compound & space group & system & theory & remark & result \\
\hline
InGaZnO4 (R3m) with Y on 25% of the Zn sites (3.1×10²¹ cm⁻³) & - & crystal with Ga and Zn in separate layers, periodic array of neutral dopants, at the undoped r2SCAN lattice, no spin-orbit coupling & TASK on r2SCAN geometries & not checked against measurements & Fermi energy measured from the bottom of the conduction band for rigid filling of the undoped host bands with as many electrons 1.899 eV; Fermi-level density of states N(E$_{F}$) for the same number of electrons in rigid host bands 3.3e+21 per eV per cm³ \\
a-In–Ga–Zn–O with cation ratio In:Ga:Zn = 1:1:4 & - & In atom (bonded to 5 O; 3.82 Å from the defect) at an O vacancy (charge 0; the missing O was bonded to 4 Zn; nearest metals Zn at 1.5 Å, Zn at 1.8 Å, Zn at 1.9 Å, Zn at 2.8 Å and Zn at 3.3 Å) & r²SCAN & not checked against measurements; a learned potential made the glass; with the core hole its sign may differ & initial-state In 1s core-level binding energy shift relative to the In average in the defect-free film 0.00 eV; change in the atom's initial-state In 1s binding energy on introducing the defect 0.37 eV \\
wet chemical oxidation of the Si-Si bond in silicon (cluster model Si(SiH$_{3}$)(OH)$_{2}$-SiH$_{3}$) by aqueous HO$_{2}$⁻ & - & multistep oxidation in 1 M etchant with 3 extra explicit solvent waters & ωB97M-V/SMD//B3LYP-D4 & this method missed its lab check & gas-phase electronic contribution to the activation free energy at 25 °C 33.7 kJ mol⁻¹; contribution of implicit solvation to the free energy of activation at 25 °C -11.6 kJ mol⁻¹; zero-point energy contribution to the Gibbs free energy of activation at 25 °C 0.9 kJ mol⁻¹; thermal contribution to the activation enthalpy (excluding zero-point energy) at 25 °C -2.1 kJ mol⁻¹; entropic component of the activation free energy (−TΔS, 25 °C) 6.3 kJ mol⁻¹ \\
aqueous conversion of [WO2(C3H2O4)(OH)(H2O)]⁻ (distorted octahedral, singlet, ligand bound by 2 carboxyl O) to [WO2(C3H3O4)(OH)2(H2O)]⁻ (octahedral, singlet, ligand bound by 1 carboxyl O, protonated at carboxyl O) & - & balanced by liquid water; ligand, in any protonation state: malonate & PBE0-D3(BJ)/SMD//B3LYP-D4 with no outer waters & not checked against measurements & ΔG°(25 °C) 10.5 kJ mol⁻¹ \\
zinc blende AlP & - & nickel in an interstitial position & HSE & a lower state may be missing; this method missed its lab check on levels & zero-phonon line for electron capture in charge state +1 1.19 eV; reorganization energy for electron capture by the q = +1 defect 0.25 eV; mean phonon energy E$_{ph}$ for capture of an electron by the +1 charge state 43 meV; Huang–Rhys factor (lower bound) for electron capture in the +1 charge state 5.8; classical electron capture barrier for charge state +1 0.90 eV; emission peak energy for radiative electron capture in charge state +1 0.94 eV \\
CoSi$_{2}$ & Fm$\bar{3}$m, #225 & sodium in an interstitial position & r²SCAN & not checked against measurements & heat of solution of Na from bulk sodium 3.03 eV \\
the gas-phase dissociative electron attachment e⁻ + IrS2 → IrS⁻ + S & - & - & B2GP-PLYP-D3(BJ)//ωB97X-D3(BJ) & not checked against measurements & thermodynamic threshold energy at 0 K 2.33 eV \\
α-quartz SiO2 & P3221 & Pt on Si's site, in its lowest form at each charge & HSE & a doubtful state; the supercell may bias an open shell's anisotropy; depends on the cell's size; not checked against measurements & lowest of the three principal elastic dipole components, charge -1, Fermi level pinned to the VBM (positive = lattice dilation) -3.1 eV; middle eigenvalue of the elastic dipole tensor, charge state -1, E$_{F}$ at the valence band maximum (positive for lattice expansion) 8.0 eV; largest principal elastic dipole component, q = -1, Fermi level referenced to and set at the VBM (positive sign for lattice dilation) 18.4 eV \\
dipolar dissociation (DD) channel e⁻ + Si(O)H → H⁻ + [SiO]⁺ + e⁻ (gas phase) & - & - & r2SCAN-D4//ωB97X-D3(BJ) & not checked against measurements & thermodynamic threshold energy at 0 K 11.84 eV \\
HfO$_{2}$ + 3.12 at.% Ba (cation basis), orthorhombic Pbca, antipolar, with 1.56% of O sites empty to balance the dopant charge & - & polar-phase (001) in-plane lattice, ε$_{∥}$ = +2%, this phase in its lowest-energy epitaxial orientation, single quasirandom Hf$_{31}$BaO$_{63}$ supercell & GGA-PBEsol & not checked against measurements & calculated energy band gap (counting any defect levels) 4.07 eV \\
gas-phase reaction SiI2(CH3)2 → C2H6 + SiI2 & - & - & rev-vdW-DF2//PBE0-D3(BJ) & not checked against measurements & reaction enthalpy at 298 K 170.5 kJ mol⁻¹ \\
gas-phase dissociative ionization e⁻ + SiH2MeCl → SiHMeCl⁺ + H + 2 e⁻ & - & - & CCSD(T)//ωB97X-D3(BJ) & not checked against measurements & thermodynamic threshold energy at 0 K 11.19 eV \\
thermal ALD of Ru on Ru(10$\bar{1}$5) using Ru(acac)2(CO)$_{2}$ and NH$_{3}$ & - & doses: 10 Pa for 2 s then 100 Pa for 10 s, with 5 s purges, acac: acetylacetonate & a mean-field microkinetic model on rev-vdW-DF2 (worse than guessing on published processes) & this model missed its lab check; every site acts as a step edge in the model; the precursor already loosens a ligand as it lands; the model has no sink for the precursor's carbon, so any that stays limits growth; no growth of Ru, with solid C favoured; that may be false, as this functional puts deposition too far uphill; not yet steady & net areal density of Ru atoms added per cycle at 100 °C 0.0064 atoms/nm² \\
t-phase Hf$_{0.5}$Zr$_{0.5}$O$_{2}$ (P42/nmc) with 6.25% Er (cation-site basis) and 1.56% compensating O vacancies (O-site basis) & - & polar-phase (111) in-plane lattice, ε$_{∥}$ = -2%, this phase in its lowest-energy epitaxial orientation, single quasirandom Hf$_{15}$Zr$_{15}$Er$_{2}$O$_{63}$ supercell & HSE06 on r2SCAN+rVV10 geometries & not checked against measurements; the tetragonal cell is distorted, and is tetragonal only on average; 4f levels left out & calculated energy band gap (counting any defect levels) 5.81 eV \\
the gas-phase dissociative electron attachment e⁻ + Mo(O)HCl → MoOCl⁻ + H & - & - & ωB97M-V//ωB97X-D3(BJ) & not checked against measurements; a ground state's spin is unsure & thermodynamic threshold energy at 0 K 1.41 eV \\
TiSi2 & Fddd & He trapped at a vacancy of Ti, He next to 10 Si and 4 Ti, including the vacancy's formation, He taken from He gas, removed Ti referred to the pure element & r²SCAN & not checked against measurements & E$_{sol}$ (no ZPE) 5.40 eV; ZPE-corrected solution energy 5.50 eV \\